[rev-vdW-DF2//r2SCAN+rVV10] amorphous SiO2 surface bearing 4.1 OH groups per nm², reaction O-H* + MoCp2H2 → O-MoH2(C5H5)* + CpH (MoCp2H2 = bis(cyclopentadienyl)dihydridomolybdenum), 1.45 nm² surface unit cell (remark: r2SCAN+rVV10 missed its lab check on barriers; one patch of a glass that a learned potential made; the adsorbed and transition states count from slightly different forms of the surface; the reference surface relaxed to a lower form; the slab has a lower form): activation barrier (from the adsorbed state) = 1.17 eV
[RPBE//r2SCAN+rVV10] otherwise H-covered Si(001)-2×1, reaction SiHCl* → Si* + HCl(g) (elimination from an adsorbed fragment; the group's Cl leaves with one of its own H atoms) bridging the two atoms of one dimer (Si and Si), 2.36 nm² cell (remark: not checked against measurements): activation barrier = 2.39 eV, reverse barrier (from the adsorbed products) = 0.28 eV